Calculated properties

Task: estimate the transition-state theory on r2SCAN+rVV10 result for (cyclopentadienyl)tris(dimethylamido)hafnium adsorbed on a full inhibitor layer of trimethoxy(propyl)silane (bound by Si(nPr)(OMe)3 → SiC5H13O2* + CH2O* + ½ H2; 2.0 per nm²), less one molecule per cell, on clean (110) surface of tungsten (supercell area 1.48 nm², p_gas = 10 Pa) (remark: not checked against measurements; the reference layer relaxed to a lower form; with estimated vibrations).
Answer: log10 θeq of the intact molecule at 250 °C, neglecting reactions -1.4

Q: What does r2SCAN ΔSCF on r2SCAN+rVV10 geometries give for a surface Si atom (bonded to 2 Si and 4 Ti, and to O and Mo of the adsorbate; 0.2 Å below the adsorbate-free surface's top heavy atom) beside reacted MoO2Cl2 (split into ClMoO2 (on Si and Ti) and Cl (on Ti)) on clean (001)-oriented C54 TiSi2 surface (θ = 0.64 nm⁻²) (remark: its lab check passed, but had no case like this; the thin slab distorts; the surface is metastable, as it has a lower form; other products may be lower)?
A: The binding energy of the Si 2p3/2 photoemission line (zero at the Fermi level, calibrated using one measured line) is 99.58 eV, the Si 2p3/2 binding energy shift relative to the substrate peak is 0.61 eV, the initial-state Si 2p3/2 chemical shift referenced to the substrate signal is 0.44 eV and the Si 2p3/2 final-state shift vs. the substrate line is 0.17 eV.

Q: What does optB88-vdW//rev-vdW-DF2 give for EtCp adsorbed on Si-terminated CoSi2(111) (remark: the same calculation in rev-vdW-DF2 missed its lab check)?
A: The formation energy referenced to gas-phase CH4 and H2 is 6.36 eV.

Q: What does RPBE//rev-vdW-DF2 give for an atomic bromine overlayer on the silicon-terminated (210) face of HfSi (unit cell with b < c < a) (in-plane cell area 1.07 nm²) (remark: not checked against measurements; at best metastable in rev-vdW-DF2; may be far too high, as forms that rebuild the surface were set aside)?
A: The average formation energy per adsorbed species at 11.2 per square nanometre, relative to Br2 in the gas phase is -0.65 eV.

Task: estimate the ωB97X-D3(BJ) result for gaseous ZnMe(NC4H8)⁺ (doublet, cation of: methyl(pyrrolidino)zinc).
Answer: Hirshfeld charge on Zn 0.63 e, total Hirshfeld charge of the methyl group -0.09 e, Hirshfeld charge on the pyrrolidino ligand 0.46 e, Hirshfeld atomic spin population of zinc 0.04, spin population on the CH₃ ligand from Hirshfeld analysis -0.01 and Hirshfeld spin population on the pyrrolidino ligand 0.97

Task: estimate the DD-r2SCAN result for silicon-site tantalum (Ta_{Si}) in beta-silicon nitride (lowest formation energy configuration for each q) (remark: the spin is unsure; not checked against measurements).
Answer: transition level ε(0/−) measured from the VBM 5.02 eV, pressure coefficient of ε(0/-1) − EV 6 meV/GPa and pressure coefficient of EC − ε(0/-1) 8 meV/GPa

Task: estimate the DD-PBE0 result for interstitial O in amorphous InGaZnO4 (cooling rate of 270 × 10¹² K/s) (at a site where it rests at charge 0 as a peroxide ion, with O bonded to Zn at 1.94 Å, Zn at 1.98 Å, and O bonded to Zn at 1.93 Å, In at 2.15 Å, Fermi level at the conduction band minimum, against ½O2) (remark: a learned potential made the glass; not checked against measurements, and a related check on crystals missed; one site in one model).
Answer: charged-state formation energy (q = 0) 1.06 eV and charged-state formation energy (q = -2) -1.15 eV

Q: What does PBE0-D3(BJ)//ωB97X-D3(BJ) give for the gas-phase dissociative electron attachment e⁻ + MoCl2(NCMe) → MoCl2⁻ + MeCN (NCMe: acetonitrile) (remark: not checked against measurements)?
A: The Eth (thermochemical, 0 K) is -0.58 eV.